First-principles data

compound  case  theory  remark  result
sublimation Os2(C5H4Me)2(CO)4(s) → Os2(C5H4Me)2(CO)4(g)  molecular crystal, sp. gr. P21/c, Z(primitive) = 2, assumed isotypic with the Ru analogue  rev-vdW-DF2  this method missed its lab check on differences between like compounds; this functional's sublimation energies depend on the pseudopotentials  static sublimation energy (no vibrations) 144.5 kJ/mol; sublimation enthalpy at 298 K 139.5 kJ/mol; energy to separate the crystal into unrelaxed molecules 151.2 kJ/mol; energy change of a free molecule on relaxing from its shape in the crystal -6.7 kJ/mol
solid Cd(C6H12N2)(Me)2 (C6H12N2 has SMILES C1CN2CCN1CC2)  4 formula units per primitive unit cell of the Pnma molecular crystal  r2SCAN-D4//rev-vdW-DF2  the same calculation in rev-vdW-DF2 missed its lab check on differences between like compounds  static sublimation energy (no vibrations) 110.9 kJ/mol; sublimation enthalpy at 298 K 105.7 kJ/mol; D4 dispersion part of the static sublimation energy 52.2 kJ/mol
solid Cr(C2HF2N)(CO)5 (C2HF2N has SMILES [C-]#[N+]C(F)F)  2 formula units per primitive cell of the P-1 molecular crystal  r2SCAN+rVV10//rev-vdW-DF2  the same calculation in rev-vdW-DF2 missed its lab check on differences between like compounds  static sublimation energy (no vibrations) 104.7 kJ/mol; sublimation enthalpy at 298 K 98.8 kJ/mol
solid Fe(C14H16) (C14H16 has SMILES CC(CCc1ccc[cH-]1)c1ccc[cH-]1)  4 formula units per primitive cell of the P21/c molecular crystal  r2SCAN-D4//rev-vdW-DF2  the same calculation in rev-vdW-DF2 missed its lab check on differences between like compounds  static sublimation energy (no vibrations) 91.7 kJ/mol; sublimation enthalpy at 298 K 85.9 kJ/mol; D4 dispersion part of the static sublimation energy 57.9 kJ/mol
solid Y(C10H10F7O2)3(bipy) (C10H10F7O2 has SMILES CC(C)(C)C(=O)C=C([O-])C(F)(F)C(F)(F)C(F)(F)F)  molecular crystal, sp. gr. P21/c, Z(primitive) = 4, assumed isotypic with the Dy analogue  PBE0-D4//rev-vdW-DF2  the same calculation in rev-vdW-DF2 missed its lab check on differences between like compounds  static sublimation energy (no vibrations) 159.2 kJ/mol; sublimation enthalpy at 298 K (estimated as the static energy minus 2RT) 154.3 kJ/mol; D4 dispersion part of the static sublimation energy 178.1 kJ/mol
sublimation 1/2 Ti2(C5Me5)2F6(s) → TiC10F3H15(g)  6 formula units per primitive cell of the P21/c molecular crystal  r2SCAN+rVV10//rev-vdW-DF2  the same calculation in rev-vdW-DF2 missed its lab check on differences between like compounds  static sublimation energy (no vibrations) 118.4 kJ/mol; sublimation enthalpy at 298 K (estimated as the static energy minus 2RT) 113.5 kJ/mol
solid Lu(C9H15O2)3(phen) (C9H15O2 has SMILES CC(C)C(=O)C=C([O-])C(C)C)  molecular crystal, sp. gr. P21/c, Z(primitive) = 4, assumed isotypic with the Dy analogue  r2SCAN-D4//rev-vdW-DF2  the same calculation in rev-vdW-DF2 missed its lab check on differences between like compounds  static sublimation energy (no vibrations) 176.4 kJ/mol; sublimation enthalpy at 298 K (estimated as the static energy minus 2RT) 171.4 kJ/mol; D4 dispersion part of the static sublimation energy 130.0 kJ/mol
the sublimation In2(hmds)4Cl2(s) → In2(hmds)4Cl2(g)  molecular crystal, space group P-1, 2 formula units per primitive cell  r2SCAN+rVV10//rev-vdW-DF2  the same calculation in rev-vdW-DF2 missed its lab check on differences between like compounds  static sublimation energy (no vibrations) 181.0 kJ/mol; sublimation enthalpy at 298 K (estimated as the static energy minus 2RT) 176.1 kJ/mol
solid Ir(thd)3  disordered molecular solid treated as ordered, C2/c symmetry, primitive cell of 4 formula units, packing assumed from the corresponding scandium compound  rev-vdW-DF2  this method missed its lab check on differences between like compounds; this functional's sublimation energies depend on the pseudopotentials  static sublimation energy (no vibrations) 144.0 kJ/mol; sublimation enthalpy at 298 K (estimated as the static energy minus 2RT) 139.0 kJ/mol; energy to separate the crystal into unrelaxed molecules 162.0 kJ/mol; energy change of a free molecule on relaxing from its shape in the crystal -18.0 kJ/mol
solid Gd(C9H19N2)(C5Me5)2 (C9H19N2 has SMILES CCC(=NC(C)C)[N-]C(C)C)  molecular crystal, sp. gr. P21/c, Z(primitive) = 4, assumed isotypic with the Y analogue  PBE0-D4//rev-vdW-DF2  the same calculation in rev-vdW-DF2 missed its lab check on differences between like compounds  static sublimation energy (no vibrations) 121.9 kJ/mol; sublimation enthalpy at 298 K (estimated as the static energy minus 2RT) 116.9 kJ/mol; D4 dispersion part of the static sublimation energy 145.0 kJ/mol
sublimation In2(C5H9O2)2(C4H9)4(s) → In2(C5H9O2)2(C4H9)4(g) (C5H9O2 has SMILES [O-]CC1CCCO1, C4H9 has SMILES [CH2-]C(C)C)  molecular solid of P-1 symmetry, primitive cell containing 1 formula unit, packing assumed from the corresponding aluminum compound  r2SCAN-D4//rev-vdW-DF2  the same calculation in rev-vdW-DF2 missed its lab check on differences between like compounds  static sublimation energy (no vibrations) 148.9 kJ/mol; sublimation enthalpy at 298 K 146.2 kJ/mol; D4 dispersion part of the static sublimation energy 102.7 kJ/mol
solid Al(C9H15O2)3 (C9H15O2 has SMILES CCCCC(C(C)=O)=C(C)[O-])  molecular crystal, space group P-1, 2 formula units per primitive cell, hypothetical packing copied from the Co analogue  r2SCAN-D4//rev-vdW-DF2  the same calculation in rev-vdW-DF2 missed its lab check on differences between like compounds  static sublimation energy (no vibrations) 179.8 kJ/mol; sublimation enthalpy at 298 K (estimated as the static energy minus 2RT) 174.8 kJ/mol; D4 dispersion part of the static sublimation energy 112.2 kJ/mol